compound  symmetry  system  theory  remark  calculated bandgap energy [eV]
Ga3Al2P2As3 (1 0 0) surface  Imm2  d_slab = 8.0 Å  HSE06@PBE  doubtful: the k-points may have missed a band edge, or a crossing of bands  1.88